When the Ge<sub>Al</sub>-Sc<sub>Al</sub> associate in 2H-AlN (charge 0, spin 1/2, about C1 symmetry, nucleus: N with 3 Al at 1.88 to 1.91 Å and 1 Ge at 1.93 Å, 1.93 Å from the atom with the most spin) is calculated with DD-PBE0 on HSE06 geometries (remark: this charge is never the stable one), the ¹⁴N Fermi contact hyperfine constant is 43.8 MHz, the nitrogen-14 anisotropic hyperfine parameter (A∥ − a)/2 is 3.49 MHz, the quadrupolar coupling constant C<sub>Q</sub> for nitrogen-14 is 1.71 MHz and the local spin population from Voronoi analysis is 0.086 electrons.